DFT results

Formula & Space group & Case & Functional & Calculated E$_{gap}$ [eV] \\
\hline
C$_{20}$H$_{28}$Br$_{2}$O$_{4}$ & P2$_{1}$/c & - & DD-r2SCANH & 6.72 \\
ZrFe$_{4}$Al$_{8}$ & I4/mmm & under an applied pressure of 5 GPa & hybrid DFT (HSE06) & 0.00 \\
RbLiGeF$_{6}$ & P312 & under biaxial strain of +3% in the (11$\bar{2}$0) plane & hybrid DFT (HSE06) & 8.50 \\
Ir$_{5}$Ag & P4/mmm & same cell size and shape as Ir$_{5}$Cu & hybrid DFT (HSE06) & 0.00 \\